## indium cadmium fluoride (In2CdF4) (I4/mmm), ε_biax = +3.6% in the (001) plane, all other strains zero
LDA results
lowest optical phonon at the zone centre (negative if imaginary): 48.76 cm⁻¹